Crystal & Symmetry & System & Functional & Result \\
\hline
Ca2YNbO6 & P21/c & - & evGW0 & calculated band gap 5.94 eV \\
Al2SiTe & Pna21 & temperature: 300 & Boltzmann equation in r2SCAN+rVV10 & isotropically averaged lattice contribution to the thermal conductivity at 300 K (vdW-corrected r2SCAN) 12.1 W/(m K); minimum principal component of κph(300 K) from the BTE at the r²SCAN level 11.16 W/(m K); ratio of maximum to minimum directional lattice thermal conductivity at 300 K from the Boltzmann transport equation with the r2SCAN functional 1.15; mean relative spectral width of the phonon modes at 300 K from Boltzmann transport theory at the r²SCAN level 0.75 %; relative coherence contribution to the lattice thermal conductivity at 300 K (BTE, r2SCAN) 0.74 % \\
AlGeSe3 & P-31m & - & DD-RSH-CAM with spin-orbit coupling & calculated difference between the lowest direct and fundamental band gaps (E_dir − Eg) in DD-RSH-CAM 0.35 eV \\
Zr5CuPb3 & P63/mcm & - & Ziman's formula (on r2SCAN's electron-phonon coupling, with PBEsol's spin-orbit correction) & relative increase in electron-phonon resistivity with temperature at 300 K in r²SCAN (spin-orbit correction included, if any) 0.350 % per K \\